r2SCAN+U predicts that bilayer manganite Sr2LaMn2O7 has a La NQCC (absolute value) of 0.329 MHz, a highest zero-field quadrupole resonance frequency of the La nuclei of 0.071 MHz, an electric field gradient Vzz at Mn of 1.91 ×10²¹ V/m², a Mn quadrupolar asymmetry parameter ηQ of 0.00, a Mn NQCC (absolute value) of 15.2 MHz and a highest zero-field quadrupole resonance frequency of the Mn nuclei of 4.57 MHz.
r2SCAN gives Ba3Sr2Ca2In4 (P-3m1) a Ca NQCC (absolute value) of 0.200 MHz and a highest zero-field quadrupole resonance frequency of the Ca nuclei of 0.043 MHz.
r2SCAN gives zircon-type tantalum borate a B NQCC (absolute value) of 0.052 MHz, a highest zero-field quadrupole resonance frequency of the B nuclei of 0.026 MHz, an electric field gradient Vzz at O of -6.58 ×10²¹ V/m², an O quadrupolar asymmetry parameter ηQ of 0.96, an O NQCC (absolute value) of 4.07 MHz and a highest zero-field quadrupole resonance frequency of the O nuclei of 1.09 MHz.
r2SCAN predicts that TaRuAu (I4mm) has a Ru NQCC (absolute value) of 193 MHz and a highest zero-field quadrupole resonance frequency of the Ru nuclei of 57.9 MHz.
r2SCAN predicts that Y3Mg3PdPtCu (P-6) has a Cu NQCC (absolute value) of 3.00 MHz and a highest zero-field quadrupole resonance frequency of the Cu nuclei of 1.50 MHz.
r2SCAN predicts that hexagonal CaPd3Al2 (P6/mmm) has a Pd NQCC (absolute value) of 116 MHz, a highest zero-field quadrupole resonance frequency of the Pd nuclei of 33.7 MHz, an electric field gradient Vzz at Al of -2.51 ×10²¹ V/m², an Al quadrupolar asymmetry parameter ηQ of 0.00, an Al NQCC (absolute value) of 8.89 MHz and a highest zero-field quadrupole resonance frequency of the Al nuclei of 2.67 MHz.
r2SCAN predicts that tetragonal YbRuIrGe2 (I-4m2) has a Ge NQCC (absolute value) of 25.5 MHz and a highest zero-field quadrupole resonance frequency of the Ge nuclei of 4.19 MHz.
r2SCAN gives monoclinic Mg2NbN3 (C2/c) a Nb NQCC (absolute value) of 7.69 MHz and a highest zero-field quadrupole resonance frequency of the Nb nuclei of 1.24 MHz.
r2SCAN predicts that BaPt2Ga (R-3m) has a Ga NQCC (absolute value) of 41.9 MHz and a highest zero-field quadrupole resonance frequency of the Ga nuclei of 21.0 MHz.
r2SCAN gives tetragonal Ca6ZnGa (I4/mmm) a Ga NQCC (absolute value) of 4.96 MHz and a highest zero-field quadrupole resonance frequency of the Ga nuclei of 2.48 MHz.
r2SCAN gives orthorhombic Mn2CuZn12 (Pmmm) a Cu NQCC (absolute value) of 6.82 MHz and a highest zero-field quadrupole resonance frequency of the Cu nuclei of 3.85 MHz.
r2SCAN gives tetragonal Co3CrN4 (I-42m) a N NQCC (absolute value) of 0.746 MHz and a highest zero-field quadrupole resonance frequency of the N nuclei of 0.559 MHz.
r2SCAN predicts that Sc4Co2NiGa (R-3m) has a Ni NQCC (absolute value) of 2.43 MHz, a highest zero-field quadrupole resonance frequency of the Ni nuclei of 1.22 MHz, an electric field gradient Vzz at Ga of -0.83 ×10²¹ V/m², a Ga quadrupolar asymmetry parameter ηQ of 0.00, a Ga NQCC (absolute value) of 3.44 MHz and a highest zero-field quadrupole resonance frequency of the Ga nuclei of 1.72 MHz.
r2SCAN+rVV10 predicts that monoclinic C6N2Se2S2Cl2 (P21/c) has a Cl NQCC (absolute value) of 70.2 MHz and a highest zero-field quadrupole resonance frequency of the Cl nuclei of 35.2 MHz.
r2SCAN predicts that LaRu4P4 (P4/mmm) has a Ru NQCC (absolute value) of 69.0 MHz and a highest zero-field quadrupole resonance frequency of the Ru nuclei of 20.3 MHz.
r2SCAN+rVV10 gives orthorhombic Na2MgI2Br2 (Cmmm) a Mg NQCC (absolute value) of 0.416 MHz, a highest zero-field quadrupole resonance frequency of the Mg nuclei of 0.123 MHz, an electric field gradient Vzz at I of -7.51 ×10²¹ V/m², an I quadrupolar asymmetry parameter ηQ of 0.40, an I NQCC (absolute value) of 125 MHz and a highest zero-field quadrupole resonance frequency of the I nuclei of 36.4 MHz.